compound & space group & system & method & remark & result \\
\hline
Nb₃Ni₂₀C₆ & No. 225 & - & DFT-PBE & - & E_form 0.04 eV per atom \\
CdNiCl₄ & No. 12 & +2.4% uniaxial strain along [010], other dimensions held & DFT (LDA) & - & net magnetization 0.33 μ_B/atom \\
orthorhombic InS & - & -2.25% biaxial strain in the (001) plane & DFT-PBEsol & - & strain energy Es 7.371 meV per atom; average in-plane stress (tensile positive) -2.378 GPa \\
TiSiN2O & Cc & - & rev-vdW-DF2 & doubtful: it includes the strain energy of another functional's geometry & E_form -1.79 eV per atom \\
MoWTe4 & P-6m2 & - & DFT (LDA) & - & effective mass of electrons 0.46 m_0 \\
NbTaSi₂ & No. 47 & on the lattice of VTaSi2 & PBE+SOC & - & calculated band-gap energy 0.00 eV \\
1T-FeCl₂ & - & - & DFT-r2SCAN & - & calculated band-gap energy 0.00 eV \\
In₂PSb & No. 156 & at 3 GPa & DFT-PBE & - & density of states N(E) averaged over approximately EF ± 0.2 eV 0.037 states/eV per atom \\
rock-salt ZrN & No. 225 & -1.5% biaxial strain in the (001) plane & PET-MAD-S 1.6 (machine-learned potential) & - & minimum optical phonon frequency ω_min at the Γ point (imaginary modes negative) 464.8 1/cm \\
GeSi₆C & No. 6 & +1% biaxial strain in the (010) plane & GFN1-xTB (tight binding) & - & calculated band-gap energy 0.00 eV \\
Gd₂O₃ & No. 164 & on the lattice of La2O3 & DFT-PBE & - & largest on-site spin moment 6.821 Bohr magnetons \\
Cu₃Bi₂ & No. 164 & - & DFT-PBEsol & - & average volume per atom 21.2 Å³/atom \\
HfNbC₂ & No. 123 & - & DFT-r2SCAN & - & density of states N(E) averaged over approximately EF ± 0.2 eV 0.281 states/eV per atom; mean magnitude of the group velocity on the Fermi surface 7.560 10⁵ m/s; GH 206.7 GPa; VRH Young's modulus 498.6 GPa; C11 550.5 GPa; C12 171.1 GPa \\
TaNbV₂O₁₀ & No. 6 & - & DFT-PBE & - & calculated band-gap energy 0.69 eV \\
LuTl₃ & No. 221 & on the lattice of LaTl3 & DFT-PBE & doubtful & density of states N(E) averaged over approximately EF ± 0.2 eV 0.621 states/eV per atom \\
KFeCl3 & Pnma & - & DFT (LDA) & - & net magnetization 0.80 μ_B/atom \\
TaCoNiSi₂ & No. 119 & on the lattice of HfCoNiSi2 & DFT-PBE & - & calculated band-gap energy 0.00 eV \\
PbCdTe₂ & No. 115 & - & DFT-PBE & without LO-TO splitting & highest Γ-point phonon frequency 121 1/cm \\
SrHgAsBr & No. 25 & - & DFT-PBE & - & transverse elastic wave velocity in the polycrystal 1.302 km s⁻¹; θD^el 135.0 K \\
GeSSe & No. 156 & - & PET-OMAD-S+D3(BJ) (machine-learned potential) & - & E_form -0.30 eV per atom \\
NbWS₄ & No. 187 & - & PBE+D3(BJ) & - & cell length a 3.224 angstrom; c 11.99 angstrom; calculated density 6.230 g/cc; mean nearest-neighbor separation 2.435 angstrom; d_min(Nb–first shell) 2.449 angstrom; maximum first-shell bond length around niobium 2.449 angstrom \\
HfTiW₂Mo₂ & No. 44 & -2% biaxial strain in the (001) plane & AM05 & - & density of states N(E) averaged over approximately EF ± 0.2 eV 0.487 states/eV per atom \\
PbGe₂SiO₈ & No. 3 & - & DFT-PBE & - & θD^el 518.8 K \\
Mg3S2Se & P3m1 & - & DFT (LDA) & - & minimum optical phonon frequency ω_min at the Γ point (imaginary modes negative) 53.48 1/cm \\